crystal & symmetry & system & functional & remark & result \\
\hline
Mg$_2$Sc$_2$MnS$_6$ & - & (110)-cut slab, about 10 Å thick, orientation given in the ordered crystal's axes, with tellurium in place of the outermost sulfur & BLYP & - & electron affinity 4.1 eV \\
Sc4AsSbBi2 & P2/m & P substituting for Bi (site 1 of 2), 1 in 8 & HSE06 hybrid DFT & doubtful: it includes the strain energy of another functional's geometry & substitution energy -0.9 eV \\
6H-Ba$_3$CaRu$_2$O$_9$ & - & neutral antisite calcium on the barium sublattice (site 1 of 2), 30-atom supercell & DFT (PBEsol) & not the ground state; doubtful: a missing or small moment may come from starting with too little spin, or none & theoretical gap between filled and empty levels 0.057 eV \\
monoclinic Rh$_2$CuAl$_8$ & C2/m & - & AM05 & - & volume 15 Å³/atom \\
cubic PdAsS & P2$_1$3 & (001)-oriented surface, 5.9-Å-thick slab & WC & doubtful: it includes the strain energy of another functional's geometry & surface energy 0.7 J/m2 \\
monoclinic Cs$_2$PbSnGeTe$_4$ & Cm & - & DFT (PBEsol) & - & energy of mixing from Cs2PbSn2Te4 and Cs2PbGe2Te4 in the C2/m structure -3.553 meV/atom \\
rhombohedral KHS (potassium bisulfide) & R3m & (11$\bar{2}$0)-oriented surface, 9.8-Å-thick slab & r²SCAN+rVV10 & - & theoretical band gap 3.6 eV \\
orthorhombic ZrTiZnGa & F222 & - & DFT (PBEsol) & - & density of states within about 0.4 eV of the Fermi level 0.764 states/eV per atom \\